Task: estimate the r2SCAN+rVV10//rev-vdW-DF2 result for SiH3OC(CH3)(CHC(CH3)(O))* → SiH3* + acac* on Pt(111) (acac: acetylacetonate) (remark: the same calculation in rev-vdW-DF2 missed its lab check; the path may rise further; it probably has a faster way to split; only an estimate, as no saddle converged; further bonds break past the saddle).
Answer: transition-state energy relative to the gas-phase reactant -1.58 eV

Q: What does rev-vdW-DF2 give for the band of the symmetric N-C stretch of CH3 bonded to N (one mode per cell) at the reacting site before the step NMe2* → MeN=CH2* + H* (earlier: NMe2 is adsorbed alone) on bare Ru(0001) (1.0 nm² cell)?
A: The average interatomic distance in the bonds that stretch is 1.469 Å.

Q: What does RPBE on rescaled rev-vdW-DF2 geometries give for the Sc_Mo defect 3.0 Å below the Mo(100) surface (remark: the same calculation in rev-vdW-DF2 missed its lab check on pure metals)?
A: The substitutional energy of Sc at the Mo site (μ_Sc and μ_Mo from the pure solids) is -0.08 eV and the energy of the impurity at this site relative to the same kind of site 4.6 Å deep (negative means more stable here) is -0.56 eV.

Task: estimate the TASK result for Ge replacing Ga near the interface of Si3N4 on the polar GaN surfaces (depth 3.2 Å in the GaN, Ga-polar (0001) face against Si3N4, interface 1) (remark: one site in one model; shallow levels aren't counted).
Answer: most stable defect charge state with the Fermi energy at the valence-band maximum of GaN 1 e and stable charge state for the Fermi level at the GaN conduction band minimum -1 e

Task: estimate the r2SCAN ΔSCF result for Cd on Te's site in zinc-blende CdTe in F-43m (charge 0, atom: Te with 4 Cd at 2.81 to 3.56 Å, 2.4 Å from the defect) (remark: such values missed their lab check, which had only other elements).
Answer: Te 3d binding energy shift with respect to the pristine bulk -0.20 eV, initial-state Te 3d binding-energy shift with respect to the pristine crystal -0.15 eV and final-state contribution to the Te 3d core-level shift relative to the perfect crystal -0.05 eV

Q: What does harmonic transition-state theory on rev-vdW-DF2 give for the reaction cyclo[CCCH2CCHCHCHCH]* → CH2CCHCHCHCHCC* on Al/Cu-terminated θ-CuAl2(101) (remark: this method missed its lab check on barriers)?
A: The log10(kf/s⁻¹) at 200 °C is 2.5, the log10(kf/s⁻¹) at 300 °C is 4.6, the log10(kf/s⁻¹) at 400 °C is 6.1 and the base-10 logarithm of the reverse reaction rate constant in s⁻¹ at 300 °C is 4.3.

Task: estimate the LAK on r2SCAN geometries result for a Ga atom (bonded to 4 O at 1.82 to 1.95 Å) in a-InGaO (In:Ga = 3:1) (quenched structure 7, no defects) (remark: such values missed their lab check; a learned potential made the glass).
Answer: gallium-71 quadrupolar coupling C_Q 23.8 MHz

Task: estimate the r2SCAN+rVV10 result for one Si atom on free-standing graphene with a single C vacancy whose 3 rim atoms are replaced by N (remark: barely checked against measurements).
Answer: energy required to remove the atom from its most stable site to the free-atom state 6.75 eV and deepest-site energy referenced to an adatom on the defect-free sheet -6.18 eV

Task: estimate the LAK on r2SCAN geometries result for an O atom (bonded to 2 In, 1 Ga and 1 Zn; to 1 In, 1 Ga and 1 Zn without the defect; 3.34 Å from the defect) at an O vacancy (charge +2; the missing O was bonded to 1 In and 2 Ga; nearest metals Ga at 1.7 Å, In at 2.3 Å, Ga at 2.9 Å, Ga at 3.0 Å and In at 3.5 Å) in a-In–Ga–Zn–O with cation ratio In:Ga:Zn = 3:2:1 (remark: such values missed their lab check; a learned potential made the glass).
Answer: ¹⁷O quadrupolar coupling constant C_Q 2.35 MHz

Q: What does HSE06 give for Ir substituting for Ti (Ir(Ti)) in tetragonal strontium titanate in I4/mcm, no. 140 (charge +2, spin 3/2, about C1 symmetry, nucleus: O with 1 Ir at 1.91 Å, 1 Ti at 2.08 Å and 2 Sr at 2.68 to 2.77 Å, 1.91 Å from the atom with the most spin, mean of 2 alike) (remark: some of the distortion may be the host's own)?
A: The smallest-magnitude principal value of the ¹⁷O hyperfine tensor is 6.51 MHz, the principal component of A(¹⁷O) with the second-largest magnitude is -9.66 MHz, the oxygen-17 hyperfine interaction tensor eigenvalue farthest from zero is -10.3 MHz and the core spin-polarisation contribution to A_iso(¹⁷O) is 8.32 MHz.

Q: What does r2SCAN on HSE06 geometries give for the Ge–Ca complex (Ge(Y)–Ca(Y)) in bixbyite yttrium oxide (charge +2, spin 1, on the Y site with 6 O at a mean 2.28 Å and the Y site with 6 O at a mean 2.28 Å, about C1 symmetry, nucleus: Ge with 4 O at 1.78 to 1.80 Å, part of the defect, 2.91 Å from the atom with the most spin) (remark: the isotropic part lacks core polarization)?
A: The isotropic component of the germanium-73 hyperfine tensor is 1.28 MHz and the ⁷³Ge dipolar hyperfine constant T (A∥ = a_iso + 2T) is -0.03 MHz.

Q: What does rev-vdW-DF2 give for dissociation of adsorbed Hf(N(CH3)2)3(NH) into adsorbed Hf(N(CH3)2)3 and adsorbed NH on Hf/N-terminated HfN(100) (remark: this method missed its lab check)?
A: The transition-state energy relative to the adsorbed reactant is 2.12 eV.

Task: estimate the HSE06 result for C on Si's site with added H near the interface of nitrided SiO2 on 4H-SiC(11-20) (4H-SiC side, 6.8 Å from interface no. 1) (remark: one site in one model; not checked against measurements).
Answer: hydrogen binding energy (> 0 if bound) relative to the interstitial 6.8 Å within 4H-SiC, EF at the CBM of 4H-SiC 0.83 eV

Q: What does optB86b-vdW on r2SCAN geometries give for V in solid solution in MoSi2 (molybdenum disilicide) in I4/mmm, no. 139 (chemical potentials bounded by the elemental phases or spontaneous vacancy formation, competing compounds not considered) (remark: the same calculation in r2SCAN missed its lab check; may not be converged with the cell's size; this route is in doubt)?
A: The equilibrium activation energy for diffusion by the Mo vacancy mechanism, relative to its most stable site (Mo-rich limit) is 9.52 eV and the activation energy for Mo-vacancy-mediated diffusion at equilibrium under Si-rich conditions, referenced to the most stable site is 8.15 eV.

Q: What does HISS give for the vacancy–Mg complex (V(O)–Mg(In)) in c-indium oxide (at the In site with 6 O neighbors (average distance 2.19 Å), spin moment 1 μB in the +2 charge state and 0 μB in the +1 charge state, with the +1 charge state in a metastable structure) (remark: from an extrapolated curve; such barriers missed their lab check, and real ones can be far lower)?
A: The Marcus barrier for electron capture in charge state +2 is 0.39 eV.

Task: estimate the LAK on r2SCAN+rVV10 geometries result for hexagonal 2H-MoTe2 (P63/mmc) with Te sites 2.08% occupied by S (5.4×10²⁰ dopants/cm³) (bulk layered structure, periodically repeated neutral impurities, r2SCAN+rVV10 lattice of the pure host, spin-orbit coupling not included) (remark: not checked against measurements).
Answer: electron–dopant scattering potential (rms matrix element × cell volume) for states 0.59 Å⁻¹ apart and 0.02 eV from the band edge 2 eV Å³

Q: What does r2SCAN give for an O vacancy (charge +1) in a-In–Ga–Zn–O with cation ratio In:Ga:Zn = 1:1:2 (remark: not checked against measurements; a learned potential made the glass; such forms are almost never the stable ones; some sites may ionize in a larger cell; some sites aren't minima in HSE06)?
A: The second-moment width √M2 of the whole EPR spectrum from In, Ga and H hyperfine couplings (mean value for 37 sites) is 167.1 mT, the square root of the second central moment of the full In, Ga and H EPR hyperfine pattern, minimum over 37 sites is 17.0 mT, the SD of the complete ESR hyperfine pattern from In, Ga and H (maximum of 37 sites) is 521.9 mT and the 1σ variation in the total rms hyperfine broadening of the ESR spectrum by In, Ga and H nuclei over 37 sites is 148.5 mT.

Task: estimate the HSE06 ΔSCF on r2SCAN+rVV10 geometries result for a Nb atom (in Cl3Nb; bonded to 3 Cl, and to 2 O of the surface) of the adsorbed product of the step O-H* + O-NbCl4* → (O)2NbCl3* + HCl (earlier: NbCl5 binds at O-H and loses Cl as HCl) on amorphous SiO2 surface with OH at an areal density of 4.1 nm⁻² (adsorbed at an areal density of 0.69/nm²) (remark: not checked against measurements; one small patch, and a learned potential made the glass; the surface is metastable, as it has a lower form; the product may have lower forms; less sure, as electrons probably drifted into a level that the hole pulls down; less sure for a transition metal in a compound).
Answer: Nb 3d5/2 binding energy shift relative to Nb bonded to 5 Cl in gas-phase NbCl5 -0.47 eV

Task: estimate the HSE06 on r2SCAN+rVV10 geometries result for a bilayer of HfSSe (S-Hf-Se from the bottom) on HfSSe (Se-Hf-S from the bottom) in AcB CaB stacking (site order: bottom to top, uppercase = anion) (remark: not checked against measurements).
Answer: VB edge position at Γ relative to E_vac on the upper side -6.358 eV, layer 1 contribution to the VBM (layers counted from the bottom) 46 %, layer 2 contribution to the VBM (layers counted from the bottom) 54 %, vacuum-aligned CBM at M (top-side vacuum reference) -4.876 eV, projected weight of the lowest-energy conduction band state on layer 1 from the bottom 54 % and projected weight of the lowest-energy conduction band state on layer 2 from the bottom 46 %

Task: estimate the PBEsol ΔSCF on r2SCAN+rVV10 geometries result for an O atom (in C5O5W; bonded to C, and to Ti of the surface; one of 4 alike) of the adsorbed product of the step W(CO)6 → W(CO)5* + CO* on bare TiN(100) (coverage 0.86 per nm²) (remark: its lab check passed, but had no case like this; the program warned about the relaxation's electronic state; the product may have lower forms).
Answer: EB(O 1s) (EF = 0, calibrated to one experimental line) 532.87 eV

Task: estimate the HSE06 result for vanadium substituting for Ti in rhombohedral barium titanate (remark: less sure for a partly filled d or f shell; a charge may not be stable; the host's gap is unsure; this method missed its lab check).
Answer: double acceptor level (-/2-) above Ev 3.30 eV and double acceptor level (-/2-) below Ec 0.85 eV

Q: What does r2SCAN molecular dynamics give for a primary knock-on gallium atom in ordered In0.5Ga0.5As ([-0.75 1 0.93] kick in CuAu-ordered zinc blende, 144-atom cell, T = 0 K, struck atom bonded to 4 As, 65° from the nearest bond, line passing 2.0 Å from the In atom 3.6 Å ahead) (remark: not checked against measurements; from the kinematics of one head-on collision with a free atom)?
A: The kinematic threshold energy Eth of incident Xe ions for any lasting lattice damage is 8.75 eV and the E_min of electrons to transfer Ed (any surviving defect) is 209 keV.

Task: estimate the HSE06-D3(BJ) on r2SCAN+rVV10 geometries result for one Se atom on free-standing monolayer 1H-WS2 with two S vacancies, one in each face and as close as they can be (permeation TS) (remark: bonds of the sheet break open).
Answer: total spin magnetic moment 2 μ_B and calculated electronic bandgap at the Gamma point (periodic sheet, 79 atoms) 1.40 eV

Task: estimate the r2SCAN with half a core hole result for an O atom (neighbours Ga at 1.83 Å (which has 4 O), Ga at 1.85 Å (4 O), Ga at 1.98 Å (5 O)) in a-InGaO (In:Ga = 1:5) (defect-free, melt-quenched sample 1, broadened by 1 eV, energy scale aligned to the experimental peak of ZnO) (remark: such values missed their lab check; a learned potential made the glass).
Answer: O K-edge XANES onset energy at σ = 0.25 Mb 533.00 eV, centroid energy of the O K-edge absorption spectrum between 528 and 548 eV 539.23 eV and O K-edge absorption peak energy (single peak) 536.2 eV